Calculated properties

| crystal | space group | case | theory | remark | surface energy per unit area [J m-2] |
|---|---|---|---|---|---|
| (10-10)-oriented hexagonal RuZrP surface | - | 22.2 Å film | r²SCAN | doubtful: it includes the strain energy of another functional's geometry | 2.4 |
| (11-20)-oriented rhombohedral ZnSiAsBi surface | R3m, rhombohedral | 8.3 Å film | GGA-PBEsol | - | 0.6 |
| (1 1 0)-oriented orthorhombic Ag2Sr surface | Imma, orthorhombic | 6.2 Å film | PET-OMat-S (machine-learned potential) | - | 0.6 |
| (11-20)-oriented rhombohedral NiPdSi4 surface | R-3m, rhombohedral | 3.9 Å film | MACE-MPA-0 (machine-learned potential) | - | 1.1 |